We ran HSE12 on ordered PbS₀.₂Te₀.₄Se₀.₄ (Imm2) and found that its theoretical energy band gap is 0.93 eV.
We ran SOGGA on In₄Al₇GeP₁₂ (P1) (far pair) (remark: doubtful: it includes the strain energy of another functional's geometry) and found that its pair association energy (negative favors association) is -0.190 eV.
We ran GGA-PBEsol on a neutral S vacancy (4-fold site) in MnCr₂S₄ (P1̄) (28-atom cell) and found that its cell spin magnetic moment is 0.000 μB and its largest atomic spin magnetic moment is 3.708 μB.
We ran DFT-LDA on Ni on the Ru site in YRuIrB₂ (I4̄m2) (1 in 5) and found that its density of states within about 0.4 eV of the Fermi energy is 0.315 states/eV per atom.
We ran HSE on the (10-10) surface of Ca3PtGa3Sn2 (P-62m) (6.2 Å film) (remark: doubtful: it includes the strain energy of another functional's geometry) and found that its specific surface energy is 0.83 J/m^2.
When Ba2ZrTaO6 (Fm-3m) is calculated with r²SCAN, the Poisson's ratio (Voigt–Reuss–Hill average) is 0.273, the polycrystalline P-wave velocity is 6.372 km/s, the isotropic aggregate VS is 3.563 km/s and the Debye temperature from elastic wave velocities is 486.7 K.
When La2IrPd (Amm2) is calculated with optB88-vdW, the density of states within about 0.2 eV of the Fermi energy is 0.578 states/eV per atom and the ⟨vF⟩ is 5.090 10⁵ m/s.
We ran r2SCAN+rVV10 on Cs₃CoCl₅ (I4/mcm) and found that its largest atomic spin magnetic moment is 2.540 μB. In the lab, it shows an ordered moment of 3.2 μB (tetragonal, for Co, neutron diffraction).
When AgSnInSe3 (Cmcm) is calculated with GGA-PBEsol, the K0 is 38 GPa.
When Sn on the Nb site in L21 NbCo₂Al (1 in 8) is calculated with r²SCAN, the energy of substitution is 1.57 eV.
We ran HSEsol on ZnO (Pbca) and found that its theoretical smallest valence-to-conduction band gap at the same k-point is 2.424 eV. In the lab, ZnO (P63mc) shows a band gap of 3.3 eV (298 K).
We ran GGA-PBEsol on a film with its surfaces parallel to the (110) planes of Ta₅Nb₄Pt (about 9 Å thick ({110} on the underlying cubic axes), with V for the outermost Nb) and found that its avg. NN distance rNN is 2.643 Å, its thickness between the outermost atoms is 6.784 Å and its distance from a substituted site to the nearest host atom in the film is 2.579 Å.